Simulation summary

Q: What does DFT (r2SCAN) give for amorphous La51Ti35Nb14 oxide (remark: a learned potential made the glass)?
A: The static dielectric constant is 24.2.

Q: What does r2SCAN+rVV10 give for amorphous BC:H (25 at.% B, 65 at.% C and 10 at.% H, 2.823 g/cc) (remark: a learned potential made the glass)?
A: The Young's modulus is 501 GPa, the mean coordination is 3.92, the mean bond length is 1.562 Å, the formation energy is 0.449 eV/atom and the pressure is 19 GPa.

Task: estimate the r2SCAN with HSE06's shift result for amorphous As20Ag18S62 (remark: a learned potential made the glass; this method failed a lab check: Tauc gap, between like materials).
Answer: calculated Tauc gap 1.55 eV

Q: What does DFT (r2SCAN) give for amorphous La19.2Al11.1Si8.1O61.6 (remark: a learned potential made the glass)?
A: The formation energy is -3.414 eV/atom.

Task: estimate the r2SCAN with HSE06's shift result for amorphous Si–B–O–N (21.5 at.% Si, 14.9 at.% B, 59.7 at.% O and 3.8 at.% N) (remark: a learned potential made the glass).
Answer: calculated Tauc gap 7.50 eV and refractive index at 633 nm 1.492

Task: estimate the DFT (r2SCAN) result for amorphous Si66Al34 oxynitride with 43% N (remark: a learned potential made the glass).
Answer: static dielectric constant 7.53

Task: estimate the DFT (r2SCAN) result for amorphous Si79Al13Y8 oxynitride with 35% N (remark: a learned potential made the glass).
Answer: static dielectric constant 7.21

Task: estimate the r2SCAN with HSE06's shift result for amorphous Si–B–O–N (23.7 at.% Si, 17.9 at.% B, 26.9 at.% O and 31.6 at.% N) (remark: a learned potential made the glass).
Answer: calculated Tauc gap 4.96 eV and refractive index at 633 nm 1.774

Q: What does DFT (r2SCAN) give for amorphous Si25.7Zr5.4B2.7O66.2 (remark: a learned potential made the glass)?
A: The static dielectric constant is 5.37.

Task: estimate the r2SCAN+rVV10 result for amorphous SbTeSe (atomic ratio Sb:Te:Se = 5:82:13) (remark: a learned potential made the glass).
Answer: density 5.622 g/cm³, Young's modulus 18.2 GPa, mean coordination 2.26, mean bond length 2.793 Å and formation energy 0.0929 eV/atom

Q: What does hybrid DFT (HSE06) give for amorphous La19.3Al11.9Si7.3O61.5 (remark: a learned potential made the glass)?
A: The calculated gap with tail states is 5.38 eV.

Task: estimate the DFT (r2SCAN) result for amorphous Zn35.1Mg7.1Zr5.2O52.6 (remark: a learned potential made the glass).
Answer: static dielectric constant 13.2

Task: estimate the r2SCAN+rVV10 result for amorphous GeAsTeS (atomic ratio Ge:As:Te:S = 27:41:20:12) (remark: a learned potential made the glass).
Answer: density 4.829 g/cm³, Young's modulus 30.9 GPa, mean coordination 2.95, mean bond length 2.500 Å and formation energy 0.0263 eV/atom

Q: What does r2SCAN+rVV10 give for amorphous Si25.4B7.8Ca2.1O64.7 (remark: a learned potential made the glass)?
A: The density is 2.168 g/cm³, the Young's modulus is 50.6 GPa, the mean coordination of the cations is 3.88, the mean bond length is 1.643 Å and the formation energy is -2.90 eV/atom.

Q: What does r2SCAN with HSE06's shift give for amorphous GeSbTeSe (atomic ratio Ge:Sb:Te:Se = 21:15:45:19) (remark: a learned potential made the glass)?
A: The refractive index at 1550 nm is 3.901.

Task: estimate the r2SCAN+D3 result for amorphous GaGeS (atomic ratio Ga:Ge:S = 15:35:50) (remark: a learned potential made the glass).
Answer: calculated gap without tail states 1.77 eV